Q: What does vdW-DF-cx give for CsRbHg in R3m, #160?
A: The exfoliation energy is 15.1 meV/Å^2.

Q: What does r2SCANh give for Ag₁₆Hg₇PdGe₈S₃₂ in P1, #1?
A: The density is 5.49 g/cm^3.

Q: What does r2SCAN+rVV10 give for Li₂Mg₃BeIn₂Te₈ in P4̄, #81?
A: The density is 4.45 g/cm^3, the signed distance to the hull of all other phases (positive above) is 17 meV per atom and the cohesive energy per atom is 3.17 eV per atom.

Task: estimate the the study of a defect (r2SCAN+rVV10, against HSE06's band edges) result for a H interstitial defect in AuPO₃ in C2/c, #15.
Answer: mid-gap defect formation energy in the most favourable chemical-potential limit 1.59 eV

Task: estimate the r2SCAN meta-GGA result for LiZr₂N₃ in P3̄m1, #164.
Answer: density 5.39 g/cm^3, signed distance to the hull of all other phases (positive above) 47 meV per atom and cohesive energy per atom 6.20 eV per atom

Q: What does r2SCAN meta-GGA give for Ba₂₄InSb₇(BO₃)₈ in P3̄m1, #164?
A: The B0 is 47 GPa.

Task: estimate the r2SCAN+rVV10 result for the SrCuInS₃(132) surface in Cmcm, #63.
Answer: surface energy per unit area 0.64 J m⁻²

Q: What does HSE06 hybrid DFT give for pseudowollastonite-type BaGeO₃ in C2/c, #15?
A: The calculated Eg (direct) is 5.47 eV, the density is 4.67 g/cm^3 and the signed distance to the hull of all other phases (positive above) is -57 meV per atom.
Experiment gives BaGeO3 (hexagonal) a density of 4.73 g/cm³.